Within DFT-r2SCAN, Cs3HgF6 (space group P21/c) is found to have an absolute local spin moment on Hg including SOC of 0.33 μB.
YFeIrO6 (space group P-31c) was studied in r²SCAN+U, where its absolute local spin moment on Fe including SOC equals 3.99 μB, its absolute local spin moment on Ir including SOC equals 0.93 μB and its total spin moment (SOC included) equals 2.18 μB per formula unit.